Calculated properties

crystal, symmetry, system, functional, density of electronic states g(E) within roughly 0.2 eV on either side of the Fermi level [states/eV per atom]
rhombohedral bismuth(11-20) surface, "R-3m, No. 166", 4.6 Å slab, PBE, 0.346
monoclinic HfZrSe6, "Pm, No. 6", -, LDA, 0.160